r2SCAN with HSE06 band edges gives a substitutional lithium impurity at the magnesium site in orthorhombic Mg₂InSbN₄ (Pmn2₁) (remark: further charges may be stable) an unpaired-spin count for q = +1 of 0.00, an unpaired-spin count for q = 0 of 1 and an unpaired-spin count for q = -1 of 0.00.
r2SCAN+rVV10 with HSE06 band edges predicts that a substitutional oxygen impurity at the phosphorus site in orthorhombic BaCaMgAsP (Cmc2₁) has an unpaired-spin count for q = +1 of 0.00 and an unpaired-spin count for q = 0 of 1.
r2SCAN with HSE06 band edges gives a substitutional lanthanum impurity at the strontium site in trigonal BaSr₂MgSi₂O₈ (P3̄m1) (remark: further charges may be stable) an unpaired-spin count for q = +1 of 0.00 and an unpaired-spin count for q = 0 of 1.
r2SCAN with HSE06 band edges predicts that a chlorine-site vacancy in orthorhombic BaCl₂·H₂O (Pnma) (multiplicity 4, Wyckoff letter c, fractional position 0.4, 0.25, 0.38) has an unpaired-spin count for q = +1 of 0.00, an unpaired-spin count for q = 0 of 1 and an unpaired-spin count for q = -1 of 0.00.